Task: estimate the r2SCAN-L result for In at the Mo position (site 1 of 2) in hexagonal TaMo3Se6Te2 (space group P-6m2, hexagonal) (on 1 of 12 sublattice sites) (remark: doubtful: the cells may differ in a second way, such as a distortion that only some of them made, so their differences needn't come from the stated change).
Answer: density of states N(E) averaged over approximately EF ± 0.4 eV 0.422 states/eV per atom

Task: estimate the HISS result for a neutral Te self-interstitial in rhombohedral La8P3NTe4 (space group R-3m, rhombohedral) (32-atom simulation cell).
Answer: density of states N(E) averaged over approximately EF ± 0.4 eV 0.250 states/eV per atom

Q: What does HSE03 give for a neutral Mo vacancy in TiMoAlC (space group P63mc) (32-atom cell)?
A: The density of states N(E) averaged over approximately EF ± 0.4 eV is 0.366 states/eV per atom.

Task: estimate the WC result for Hf2Ti2Al3 (space group Cmmm).
Answer: density of states N(E) averaged over approximately EF ± 0.4 eV 0.616 states/eV per atom

Task: estimate the DFT-r2SCAN result for monoclinic Pd8Ag5Au (space group C2/m, monoclinic).
Answer: density of states N(E) averaged over approximately EF ± 0.4 eV 0.844 states/eV per atom and mixing energy relative to Pd4Au3 and Pd4Ag3 in the Immm structure -4.759 meV atom⁻¹

Task: estimate the DFT-r2SCAN result for Cd at the Ga position in hexagonal Hf6RuGa2 (space group P-62m, hexagonal) (on 1 of 6 sublattice sites).
Answer: density of states N(E) averaged over approximately EF ± 0.4 eV 0.957 states/eV per atom

Task: estimate the DFT-PBEsol result for rhombohedral FeRh4Si2 (space group R-3m, rhombohedral).
Answer: density of states N(E) averaged over approximately EF ± 0.4 eV 0.551 states/eV per atom, spin polarisation near the Fermi level -36.64 % and largest single-site spin moment (m_max) 3.077 μB

Q: What does DFT-PBEsol give for Mo at the Nb position in hexagonal NbAu2 (space group P6/mmm, hexagonal) (on 1 of 9 sublattice sites)?
A: The density of states N(E) averaged over approximately EF ± 0.4 eV is 0.441 states/eV per atom.

Q: What does r2SCAN+rVV10 give for Mg5Au6Ga (space group C2/m) (remark: doubtful)?
A: The density of states N(E) averaged over approximately EF ± 0.4 eV is 0.312 states/eV per atom.

Task: estimate the MN15-L result for vanadium at the W position (site 1 of 5) in orthorhombic TaW5Mo (space group Fmm2, orthorhombic) (with 20% vanadium).
Answer: density of states N(E) averaged over approximately EF ± 0.4 eV 0.536 states/eV per atom

Task: estimate the DFT-PBEsol result for a neutral interstitial N atom in tetragonal HfPt6Ga (space group P4/mmm, tetragonal) (32-atom simulation cell).
Answer: density of states N(E) averaged over approximately EF ± 0.4 eV 0.428 states/eV per atom

Q: What does DFT-r2SCAN give for tetragonal Sc8InS4 (space group I4/m, tetragonal)?
A: The density of states N(E) averaged over approximately EF ± 0.4 eV is 0.601 states/eV per atom.

Q: What does r2SCAN+D3(BJ) give for Sb at the Mo position in trigonal W2TiMoS8 (space group P3m1, trigonal) (on 1 of 4 sublattice sites)?
A: The density of states N(E) averaged over approximately EF ± 0.4 eV is 0.205 states/eV per atom.

Q: What does DFT-r2SCAN give for Ge substituting for Al in HfZrInAl (space group P4mm) (1 in 8)?
A: The density of states N(E) averaged over approximately EF ± 0.4 eV is 0.605 states/eV per atom.

Task: estimate the DFT-r2SCAN result for Pb at the Mg position (next to 12 Mg) in cubic Mg7Au (space group Fm-3m, cubic) (on 1 of 56 sublattice sites) (remark: doubtful).
Answer: density of states N(E) averaged over approximately EF ± 0.4 eV 0.433 states/eV per atom

Q: What does BEEF-vdW give for a neutral Si vacancy in monoclinic Ba3Ga4Si2 (space group C2/m, monoclinic) (27-atom simulation cell)?
A: The density of states N(E) averaged over approximately EF ± 0.4 eV is 0.561 states/eV per atom.

Q: What does mBEEF give for cubic NbPtCu4 (space group F-43m, cubic)?
A: The density of states N(E) averaged over approximately EF ± 0.4 eV is 0.454 states/eV per atom.

Q: What does DFT-r2SCAN give for Ag at the Ir position in tetragonal TiIrCo6 (space group P4/mmm, tetragonal) (on 1 of 4 sublattice sites) (remark: doubtful)?
A: The density of states N(E) averaged over approximately EF ± 0.4 eV is 0.803 states/eV per atom, the spin polarisation near the Fermi level is -59.07 %, the total magnetic moment per cell is 38.28 μB and the largest single-site spin moment (m_max) is 1.895 μB.

Task: estimate the DFT-r2SCAN result for Cu at the Co position in tetragonal Fe5Co (space group P4/mmm, tetragonal) (on 1 of 4 sublattice sites).
Answer: density of states N(E) averaged over approximately EF ± 0.4 eV 0.572 states/eV per atom, spin polarisation near the Fermi level -45.35 %, total magnetic moment per cell 57.34 μB and largest single-site spin moment (m_max) 2.771 μB

Task: estimate the HSE12s result for O substituting for C (site 2 of 2) in Zr8C3N2 (space group C2/m) (1 in 6).
Answer: density of states N(E) averaged over approximately EF ± 0.4 eV 0.374 states/eV per atom

Task: estimate the DFT-r2SCAN result for Cu at the Au position in rhombohedral PdAu (space group R-3m, rhombohedral) (on 1 of 16 sublattice sites).
Answer: density of states N(E) averaged over approximately EF ± 0.4 eV 0.680 states/eV per atom

Q: What does MS1 give for orthorhombic KNi2TeSe (space group Cmcm, orthorhombic)?
A: The density of states N(E) averaged over approximately EF ± 0.4 eV is 0.773 states/eV per atom.

Task: estimate the HISS result for S at the Te position (site 1 of 2) in rhombohedral Y8SbTe4Se3 (space group R-3m, rhombohedral) (on 1 of 8 sublattice sites).
Answer: density of states N(E) averaged over approximately EF ± 0.4 eV 0.362 states/eV per atom

Task: estimate the DFT (LDA) result for tetragonal MnIrPt2 (space group P4/mmm, tetragonal).
Answer: density of states N(E) averaged over approximately EF ± 0.4 eV 0.914 states/eV per atom and largest single-site spin moment (m_max) 3.360 μB

Task: estimate the DFT-r2SCAN result for monoclinic Fe3Co2Pt3Ni4 (space group Pm, monoclinic).
Answer: density of states N(E) averaged over approximately EF ± 0.4 eV 0.561 states/eV per atom, spin polarisation near the Fermi level -43.07 % and largest single-site spin moment (m_max) 3.197 μB

Task: estimate the DFT-PBEsol result for tetragonal Ta4VC4 (space group I4/m, tetragonal).
Answer: density of states N(E) averaged over approximately EF ± 0.4 eV 0.395 states/eV per atom

Task: estimate the optPBE-vdW result for a neutral La self-interstitial in orthorhombic LaPd4Zn (space group Cmmm, orthorhombic) (36-atom simulation cell).
Answer: density of states N(E) averaged over approximately EF ± 0.4 eV 0.391 states/eV per atom

Task: estimate the DFT-HSE06 result for neutral antisite Au on the Y sublattice (4-fold site) in orthorhombic Y5Rh2Au (space group Fmmm, orthorhombic) (32-atom simulation cell).
Answer: density of states N(E) averaged over approximately EF ± 0.4 eV 0.655 states/eV per atom

Q: What does r2SCAN+rVV10 give for a neutral Co self-interstitial in rhombohedral Ta2Co3Au2 (space group R-3m, rhombohedral) (28-atom simulation cell) (remark: doubtful: the cells may be in different spin or electronic states, so their differences needn't come from the stated change)?
A: The density of states N(E) averaged over approximately EF ± 0.4 eV is 0.553 states/eV per atom.

Task: estimate the r2SCAN+SOC result for Sb at the Se position in tetragonal Co3Se4 (space group I4_1/amd, tetragonal) (on 1 of 16 sublattice sites).
Answer: density of states N(E) averaged over approximately EF ± 0.4 eV 0.730 states/eV per atom

Task: estimate the r2SCAN+SOC result for Pd substituting for Bi in Y2BiO2 (space group I4/mmm) (1 in 5).
Answer: density of states N(E) averaged over approximately EF ± 0.4 eV 0.139 states/eV per atom

Task: estimate the DFT-r2SCAN result for Cl substituting for S (4-fold site) in V3S4 (space group P63/m) (12.5% Cl).
Answer: density of states N(E) averaged over approximately EF ± 0.4 eV 0.394 states/eV per atom